Calculated properties

At the DFT-HSE06 level, the GaAlAsSb(010) surface in Pmc21 (d_slab = 21.6 Å) shows an electron affinity of 4.11 eV.

According to rev-vdW-DF2, a sheet of ZrReS4 has a work function φ of 5.81 eV.

According to DFT-r2SCAN, S_O (site 2 of 2) in LuGe2TaO8 in I-4 (1 of 16 replaced) has a calculated largest Eg near the Fermi energy of 2.856 eV and a calculated energy separation between the highest filled and lowest empty states of 2.856 eV.

According to DFT-PBEsol, Nb_Pd in Cu3Au-type PdCu3 (1 of 8 replaced) has a substitution energy E_sub of 1.33 eV.

According to DFT-PBEsol, V_Al^{0} in intermetallic Ti2Al in I4/mmm (27 atoms per supercell) has an average DOS within approximately ±0.4 eV of the Fermi level of 0.918 states/eV per atom.

At the vdW-DF-cx level, a neutral Cs vacancy (18-fold site) in Cs3Li3As2 in R-3m (32-atom cell, from the pure elements) (remark: doubtful: it includes the strain energy of another functional's geometry) shows a defect formation energy of 2.16 eV.

At the vdW-DF3-opt2 level, the (100) surface of BaAu2Sn2 in P4/nmm (9.5 Å film) shows a calculated band gap of 0.00 eV.

According to rVV10, v_Se^{0} (next to 3 Mn and 1 V) in MnVSe3 (manganese vanadium selenide) in Pm (30 atoms per supercell) (remark: doubtful: the cells may be in different spin or electronic states, so their differences needn't come from the stated change) has an average DOS within approximately ±0.4 eV of the Fermi level of 0.631 states/eV per atom, an electron spin polarization in an energy window around EF of 3.41 % and a net spin magnetisation per cell of 0.750 Bohr magnetons.

According to HSEsol, intermetallic Ir4Ni5 in I4/mmm has a calculated band gap of 0.00 eV.

According to DFT-r2SCAN, the (100) surface of Cs2PbCl2Br2 in I4/mmm (8.4 Å film) has a surface energy of 0.15 J/m2.

According to mBEEF, Al3PAsSb in C222 (remark: doubtful: it includes the strain energy of another functional's geometry) has a ΔEf of -0.52 eV atom⁻¹.

At the DFT-PBEsol level, Ni6In2Sn3Sb (nickel indium tin antimonide) in Pmm2 shows an elastic-constant Debye temperature TD of 316.6 K.